{"compound": "Ni2Co3Fe", "space_group": "C2/m, no. 12", "system": "(110) slab, 9.6 Å film", "method": "DFT (PBEsol)", "average nearest-neighbor distance [Å]": 2.380, "height difference between the highest and lowest nuclei in the film [Å]": 8.559, "minimum atomic pair distance r_min [Å]": 2.307}
{"compound": "Zn4Te3Se", "space_group": "R-3m, no. 166", "method": "HSE06+D3", "crystallographic density Dx [g cm⁻³]": 5.537, "average nearest-neighbor distance [Å]": 2.548, "unit-cell edge length a [Å]": 8.473, "lattice constant c [Å]": 20.93, "average distance from Te to its 4 nearest neighbors [Å]": 2.681, "average distance from Se to its 4 nearest neighbors [Å]": 2.509}
{"compound": "MgHgTe2", "space_group": "I-42d", "system": "(110) surface, 11.4 Å film", "method": "HSE06 hybrid DFT", "calculated energy band gap [eV]": 2.08}
{"compound": "Zn2Sc", "space_group": "P63/mmc, no. 194", "system": "(10-10) slab, 13.5 Å film", "method": "optPBE-vdW", "average DOS within approximately ±0.2 eV of the Fermi level [states/eV per atom]": 0.956}
{"compound": "Ag2SiS3", "space_group": "Cmc21, no. 36", "method": "PET-OMat-S (machine-learned potential)", "lowest Γ-point phonon frequency excluding acoustic modes (imaginary reported as negative) [cm⁻¹]": 31.68}
{"compound": "AgRbC2", "space_group": "P4/mmm, no. 123", "system": "(110) slab, 12.6 Å film", "method": "HISS", "E_vac − E_CBM [eV]": 2.05}
{"compound": "zircon VGdO4", "method": "DSH", "calculated largest eigenvalue gap in the neighborhood of the Fermi level [eV]": 5.766, "calculated occupied-unoccupied gap [eV]": 5.766, "largest local magnetic moment (spin contribution) [Bohr magnetons]": 6.988}
{"compound": "TiZrTe4", "space_group": "P2/m, no. 10", "system": "Ca atom occupying a Ti lattice site, 1 in 4", "method": "r2SCAN meta-GGA", "average DOS within approximately ±0.4 eV of the Fermi level [states/eV per atom]": 0.289}
{"compound": "Al2Ga2NP3", "space_group": "R3m, no. 160", "system": "(11-20) slab, 5.5 Å film", "method": "SevenNet-0+D3(BJ) (machine-learned potential)", "E_surf [J m-2]": 0.89}
{"compound": "Al2PAs", "space_group": "R3m", "system": "neutral As vacancy (site 4 of 4), 48-atom cell", "method": "HSE06 hybrid DFT", "calculated largest eigenvalue gap in the neighborhood of the Fermi level [eV]": 0.863, "calculated occupied-unoccupied gap [eV]": 0.000, "net magnetic moment of the simulation cell (spin only) [Bohr magnetons]": 1, "largest local magnetic moment (spin contribution) [Bohr magnetons]": 0.071}
{"compound": "Al5Mn2V", "space_group": "I4/mmm, no. 139", "method": "r2SCAN meta-GGA", "remark": "doubtful", "average DOS within approximately ±0.4 eV of the Fermi level [states/eV per atom]": 0.412, "spin polarisation of the electronic states near the Fermi level [%]": -24.63, "largest local magnetic moment (spin contribution) [Bohr magnetons]": 2.878}
{"compound": "NiTaTi2", "space_group": "P4/mmm, no. 123", "system": "(110) slab, 4.2 Å film", "method": "SOGGA", "workfunction [eV]": 4.22}
{"compound": "Ga4InP4Sb", "space_group": "Imm2, no. 44", "system": "(100) slab, 7.9 Å film", "method": "PET-OMat-S+D3(BJ) (machine-learned potential)", "E_surf [J m-2]": 0.79}
{"compound": "SnZnPSb", "space_group": "I212121, no. 24", "system": "Se atom occupying a P lattice site, 1 in 8", "method": "MACE-MPA-0 (machine-learned potential)", "ΔE_sub [eV]": -0.54}
{"compound": "SnY2CaO6", "space_group": "R3, no. 146", "system": "Zn atom occupying a Ca lattice site, 1 in 4", "method": "r2SCAN+SOC", "calculated largest eigenvalue gap in the neighborhood of the Fermi level [eV]": 4.043, "calculated occupied-unoccupied gap [eV]": 4.043}
{"compound": "Pd4PtNb", "space_group": "Cmmm, no. 65", "system": "neutral vacancy on the Nb sublattice, 36-atom cell", "method": "HSE06 hybrid DFT", "remark": "doubtful: the average over energy may be far from the value at the Fermi level itself, and can even change the other way", "average DOS within approximately ±0.4 eV of the Fermi level [states/eV per atom]": 0.453}